DFT results

SiGe5P8 [Cc] by PET-MAD-S 1.6 (machine-learned potential) -> isotropic shear modulus μ (Hill approximation) 30.25 GPa, E_VRH 74.88 GPa, ν (Hill average) 0.238, longitudinal sound speed in the polycrystalline material 5.015 km s⁻¹, polycrystalline transverse sound velocity 2.942 km s⁻¹, Θ_D (elastic) 348.2 K
Ga3AlP3Sb [Cm] by SevenNet-l3i5 (machine-learned potential) -> V/N 23 A^3/atom
Sr2Fe2OS2H2 [I4/mmm] by r²SCAN -> electronic density of states near the Fermi level (within about 0.2 eV) 0.248 states/eV per atom, spin polarization near E_F -99.65 %, maximum spin magnetic moment on a single atom 3.428 μ_B
MgLaCo2P2 [P-3m1] by HSE -> lowest q = 0 optical phonon frequency ν_opt (minus sign if imaginary) 104.4 cm⁻¹
Ti-Nb-Mo-Zn compound TiNbMoZn [P4mm] by rVV10 -> electronic density of states near the Fermi level (within about 0.2 eV) 0.902 states/eV per atom, Fermi velocity averaged over the Fermi surface 2.716 10⁵ m/s
In2Ga3P2Sb3 [R3m] by r2SCAN+D3(BJ) (remark: doubtful: it includes the strain energy of another functional's geometry) -> heat of formation -0.2 eV per atom
GeSiC2 [P-4m2] by GGA-PBEsol -> V/N 11 A^3/atom
CsMgI3 (cesium magnesium iodide) [P6_3/mmc] by GGA-PBEsol -> V/N 40 A^3/atom
ZrCo2P2 (zirconium cobalt phosphide) [P-3m1] by r²SCAN (remark: without LO-TO splitting) -> top zone-centre optical mode 406 cm⁻¹
Ba2HfS2Te2 [I4/mmm] by SevenNet-l3i5 (machine-learned potential) -> V/N 31 A^3/atom
Ba2CaGeTe4 [P2/m], same cell size and shape as Ba2CaSnTe4 by HSE -> calculated E_g 2.3 eV
BiGa2Al3As6 (bismuth gallium aluminum arsenide) [P3m1] by HSE -> calculated E_g 0.5 eV
TiTaZn4 [P4/mmm], on the lattice of TiVZn4 by HSE -> electronic density of states near the Fermi level (within about 0.2 eV) 0.332 states/eV per atom
La2PdCu [Amm2] by rev-vdW-DF2 -> electronic density of states near the Fermi level (within about 0.2 eV) 0.981 states/eV per atom, Fermi velocity averaged over the Fermi surface 3.136 10⁵ m/s
AsSI [P21/m], on the lattice of AsSBr by rVV10 -> lowest q = 0 optical phonon frequency ν_opt (minus sign if imaginary) 52.92 cm⁻¹
Hg5SSeTe3 [R3m], under uniaxial strain of +1% in the [0001] direction by DFT-LDA -> energy relative to the unstrained structure 0.579 meV per atom, uniaxial stress (tension positive) 0.602 GPa
Zr4Ti3NbGe4 [I-42m] by MACE-MPA-0 (machine-learned potential) -> polycrystalline transverse sound velocity 3.198 km s⁻¹, Θ_D (elastic) 402.8 K
CaN2Cl2 [C2/m], +2.4% isotropic strain within the (001) plane by vdW-DF3-opt2 (remark: without LO-TO splitting) -> top zone-centre optical mode 2359 cm⁻¹
Pb3GeSn2 [P3m1] by DFT-LDA -> electronic density of states near the Fermi level (within about 0.2 eV) 0.142 states/eV per atom, isotropic shear modulus μ (Hill approximation) 20.51 GPa, E_VRH 52.76 GPa, elastic modulus C11 71.44 GPa, elastic modulus C12 27.43 GPa, elastic modulus C13 24.29 GPa
HgMg2S2Se [R3m] by HSE -> V/N 25 A^3/atom
PdPt3Te4 (palladium platinum telluride) [C2/m] by rev-vdW-DF2 (remark: doubtful: it includes the strain energy of another functional's geometry) -> heat of formation -0.1 eV per atom
NbTe2Br2 [P-1], +4.5% biaxial strain in the (001) plane, other dimensions held by rVV10 (remark: without LO-TO splitting) -> top zone-centre optical mode 239 cm⁻¹
Hg2Zn3S2Te3 [R3m], -1% biaxial strain in the (10-10) plane by Stillinger-Weber (force field) -> V/N 26 A^3/atom
AgHg2AlTe4 [I-42m] by LAK (remark: doubtful: it includes the strain energy of another functional's geometry) -> heat of formation -0.2 eV per atom
V-Cu compound V5Cu [Cmmm] by r²SCAN -> electronic density of states near the Fermi level (within about 0.2 eV) 1.114 states/eV per atom
In4NAs3 [P3m1], under 1.5 GPa by r2SCAN+SOC -> V/N 24 A^3/atom
Li3PSSe3 [Cm] by HSE (remark: doubtful) -> electron effective mass 1.01 m0
hexagonal Li3P [P63/mmc], at 9 GPa by WC -> calculated E_g 0.4 eV
Cu-Au-Sn compound CuAuSn [F-43m] by DFT-LDA (remark: without LO-TO splitting) -> top zone-centre optical mode 197 cm⁻¹
V2MoO8 [Cmm2], +2% biaxial strain in the (001) plane by HSE -> calculated min. direct gap 2.441 eV
Sn2PtSSe5 [P3m1] by optB88-vdW -> lowest q = 0 optical phonon frequency ν_opt (minus sign if imaginary) 13.26 cm⁻¹
YSc2In3 [P4/mmm] by GGA-PBEsol -> ρλ figure of merit for basal-plane transport 24.43 10⁻¹⁶ Ω m², ρλ figure of merit for c-axis transport 32.10 10⁻¹⁶ Ω m², ν (Hill average) 0.345